DFT results

intermetallic Co3PtNi2 [I41/amd], biaxial ε∥ = +2.4%, (001) plane by PBEsol+DMFT → long-time d-shell moment in the paramagnet (maximum over sites) 1.266 μB, maximum instantaneous local moment of a d shell 1.763 μB, quasiparticle mass renormalisation 3.140
intermetallic AgCo4 [I4/m] by PBEsol+DMFT → long-time d-shell moment in the paramagnet (maximum over sites) 1.002 μB, maximum instantaneous local moment of a d shell 1.666 μB, quasiparticle mass renormalisation 2.805
PdAg5 [Cmmm] by PBEsol+DMFT → long-time d-shell moment in the paramagnet (maximum over sites) 0.010 μB, maximum instantaneous local moment of a d shell 0.543 μB, quasiparticle mass renormalisation 1.004
SrNiF4 [Cmcm] by PBEsol+DMFT → long-time d-shell moment in the paramagnet (maximum over sites) 1.926 μB, maximum instantaneous local moment of a d shell 1.944 μB
intermetallic Co2Pt2NiAl [C2/m], uniaxial strain ε = -3% along [001] by PBEsol+DMFT → long-time d-shell moment in the paramagnet (maximum over sites) 0.925 μB, maximum instantaneous local moment of a d shell 1.630 μB, quasiparticle mass renormalisation 2.185
tantalum tungsten molybdenum nitride (TaW4MoN6) [P-6m2], biaxial ε∥ = -1.5%, (11-20) plane by PBEsol+DMFT → long-time d-shell moment in the paramagnet (maximum over sites) 0.125 μB, maximum instantaneous local moment of a d shell 1.721 μB, quasiparticle mass renormalisation 1.032
intermetallic Fe3AlSn2 [P6/mmm] by PBEsol+DMFT → long-time d-shell moment in the paramagnet (maximum over sites) 1.426 μB, maximum instantaneous local moment of a d shell 2.105 μB, quasiparticle mass renormalisation 3.643
titanium oxide (Ti6O) [P-31m], +2% axial strain along [0001] at fixed cross-section by PBEsol+DMFT → long-time d-shell moment in the paramagnet (maximum over sites) 0.133 μB, maximum instantaneous local moment of a d shell 1.652 μB, quasiparticle mass renormalisation 1.259
cobalt aluminum silicide (Co5AlSi4) [P4/mmm] by PBEsol+DMFT → long-time d-shell moment in the paramagnet (maximum over sites) 0.283 μB, maximum instantaneous local moment of a d shell 1.322 μB, quasiparticle mass renormalisation 1.488
intermetallic Co2Pt4AuPd [P4mm] by PBEsol+DMFT → long-time d-shell moment in the paramagnet (maximum over sites) 1.454 μB, maximum instantaneous local moment of a d shell 1.869 μB, quasiparticle mass renormalisation 2.606
Ti2Mn2Rh2AlGe [P-4m2] by PBEsol+DMFT → long-time d-shell moment in the paramagnet (maximum over sites) 0.735 μB, maximum instantaneous local moment of a d shell 1.960 μB, quasiparticle mass renormalisation 1.561
zirconium palladium silicide (Zr2PdSi2) [Immm], uniaxial strain ε = +1% along [010] by PBEsol+DMFT → long-time d-shell moment in the paramagnet (maximum over sites) 0.013 μB, maximum instantaneous local moment of a d shell 0.795 μB, quasiparticle mass renormalisation 1.006